DFT results

We ran r²SCAN on amorphous indium gallium zinc oxide (In:Ga:Zn = 2:1:1 in atomic ratio) with interstitial oxygen (site relaxing to a peroxide at q = 0, d(O–In) = 2.25, 2.34 Å on the first O and 2.23, 2.29, 2.30 Å on the second) (remark: a learned potential made the glass; not checked against measurements, and a related check on crystals missed; a single hole may be bound too weakly; one site in one model; a lower form of another sort isn't counted) and found that its correlation energy U including structural relaxation is -0.59 eV. When monolayer NbOBr2 (NbOI2 type) (at +1% biaxial strain, uniform polarization reversal at fixed lattice, s is the path length over all atoms) is calculated with r2SCAN+rVV10 (remark: not checked against measurements), the energy relative to the start at s = 0.06 Å is 4.9 meV per 8-atom cell, the energy relative to the start at s = 0.11 Å is 24.2 meV per 8-atom cell, the energy relative to the start at s = 0.17 Å is 39.7 meV per 8-atom cell, the energy relative to the start at s = 0.25 Å is 18.1 meV per 8-atom cell and the energy relative to the start at s = 0.32 Å is 10.4 meV per 8-atom cell. When a Mn-for-Ga substitution in GaN (gallium nitride) (net spin moment: 3 μB for charge +1, 4 μB for charge 0) is calculated with HSE (remark: such barriers missed their lab check, and real ones can be far lower), the Marcus electron-capture barrier, q = +1 is 1.10 eV and the hole capture barrier from Marcus theory (initial charge state 0) is 0.02 eV. When the complex formed by H in an interstitial position and a Sc-for-Al substitution in AlN (aluminum nitride) (charge -1, Cs symmetry, local vibrational mode: the 2nd highest of 3) is calculated with HSE06 at r2SCAN's lattice, the harmonic vibrational frequency is 1532 cm⁻¹. When the complex formed by an O monovacancy and an O monovacancy in m-HfO2 (charge -1, spin 1/2, on the O site with 4 Hf at a mean 2.20 Å and the O site with 4 Hf at a mean 2.20 Å, about Ci symmetry, nucleus: Hf with 5 O at 2.05 to 2.25 Å, with the most spin, mean of 2 alike) is calculated with DD-PBE0 on HSE06 geometries (remark: hardly checked against measurements for such a metal; the orbital term is left out, and may be large; the isotropic part lacks core polarization), the Hf-177 isotropic HFCC is 13.1 MHz and the axial hyperfine constant b of hafnium-177 with A∥ = a + 2b is -6.53 MHz. We ran harmonic transition-state theory on optB88-vdW//rev-vdW-DF2 on the reaction Rh(CH3C(O)CHC(CH2)O)(acac)2* → Rh(acac)2* + CH3C(O)CHC(CH2)O* on Rh(211) (acac: acetylacetonate) (remark: the same calculation in rev-vdW-DF2 missed its lab check on barriers) and found that its log₁₀ of the forward rate constant k_f (s⁻¹) at 200 °C is 6.7, its log₁₀ of the forward rate constant k_f (s⁻¹) at 300 °C is 8.2, its log₁₀ of the forward rate constant k_f (s⁻¹) at 400 °C is 9.2 and its log10 of the reverse reaction rate per site in s⁻¹ at unit coverages and 300 °C is 1.7. We ran ωB97M-V//ωB97X-D3(BJ) on the reaction CH2NH2(g) + e⁻ → NH2CH(g) + H⁻(g) (parent molecule: aminomethyl radical) (remark: not checked against measurements) and found that its thermodynamic threshold (T = 0 K) is 2.31 eV. We ran r2SCAN ΔSCF on r2SCAN+rVV10 geometries on an Al atom (in AlClH2N; bonded to N and Cl, and to 2 O of the surface) of the adsorbed product of the step O-AlCl2* + NH3 → O-AlCl(NH2)* + HCl (earlier: AlCl3 monomer binds at O-H and loses Cl as HCl) on (101) face of alpha-cristobalite SiO2 carrying 4.9 hydroxyls per square nanometre as single silanols (surface coverage 0.61 nm⁻²) (remark: its lab check passed, but had no case like this; its calibration, in a metal, may not carry over; the product may have lower forms) and found that its Al 2p3/2 core-level binding energy (CLBE, from the surface's pre-adsorption vacuum level, aligned to one measured peak) is 80.58 eV. We ran RPBE//r2SCAN+rVV10 on the reaction O-H* + HfCl4 → O-HfCl3* + HCl (first ligand exchange) on amorphous Ta2O5 with 4.7 × 10¹⁴ OH groups/cm² (1.27 nm² supercell) (remark: not checked against measurements; one patch of a glass that a learned potential made) and found that its reactant adsorption energy (negative if bound) is -0.29 eV, its overall reaction energy at the most favourable site found (isolated reactants → isolated products) is -0.34 eV and its energy of the adsorbed products relative to the separated reactants, prior to desorption is -0.44 eV. We ran r2SCAN + Boltzmann transport with a constant mean free path on NiAs-type PdSb (r2SCAN-optimized geometry) (remark: not checked against measurements) and found that its transverse orbital magnetoresistance Δρ/ρ at Bλ = 100 T nm (averaged over three axes) is 1.1 %, its transverse orbital magnetoresistance Δρ/ρ at Bλ = 1000 T nm (averaged over three axes) is 31 %, its longitudinal orbital magnetoresistance Δρ/ρ at Bℓ = 100 T nm, averaged over three axes is 0.65 % and its longitudinal orbital magnetoresistance Δρ/ρ at Bℓ = 1000 T nm, averaged over three axes is 14 %. We ran PBEsol + Landauer transport on the MnP-type NiSi(010) / 4 atomic planes of hcp Ti(0001) / MnP-type NiSi(010) junction (stacking sequence from the bottom, 1:4:1 surface-cell match, coherency strain at most 3.4%, relative azimuthal rotation of close-packed rows between neighbours 13° then 13°) (remark: the same calculation in r2SCAN missed its lab check on sharp joins of pure metals; an idealized interface; a layer is distorted or partly rebuilt; its magnetic state is unsure) and found that its spin-up resistance-area product is 6.62 fΩ m² and its spin-down specific resistance is 6.62 fΩ m². When an O atom (bonded to Si and Ti of the surface; one of 2 alike) of reacted O3 (split into 3 × O (on Si and Ti)) on pristine (001) facet of C54-type TiSi2 (surface coverage 0.64 nm⁻²) is calculated with RPBE ΔSCF on r2SCAN+rVV10 geometries (remark: its lab check passed, but had no case like this; the thin slab distorts; the surface is metastable, as it has a lower form; other products may be lower), the O 1s binding energy (referenced to the Fermi level, calibrated to one measured line) is 530.17 eV.